First-principles data

At the r²SCAN+rVV10 level, a gain peak (mostly the O-H stretch of hydrogen-bonded OH bonded to Si) in the infrared difference spectrum (after less before, reacting groups only, field normal to the surface, 20 cm-1 line width) of the step O-H* + InMe3 → O-InMe2* + CH4 on α-cristobalite SiO₂(101) surface with 4.9 single silanol groups per nm² (computational cell 1.6 nm² in area) (remark: not checked against measurements; the product may have lower forms) shows an infrared intensity gained (per cell, as that of one line of the same height) of 6.5 km/mol.

At the r²SCAN+rVV10 level, a gain peak (mostly the symmetric stretch of H bonded to B and Si) in the infrared difference spectrum (after less before, reacting groups only, field normal to the surface, 20 cm-1 line width) of the step B2H6(g) → BH3* + BH3(g) (at the two atoms of one dimer (bare Si and bare Si)) on Si(001)-(2×1):H surface (termination intact outside the sites involved) (computational cell 2.4 nm² in area) (remark: not checked against measurements; this method's intensities are noisy on Si and Ge, and weak ones by twofold or more; the product may have lower forms) shows an infrared intensity gained (per cell, as that of one line of the same height) of 4.3 km/mol.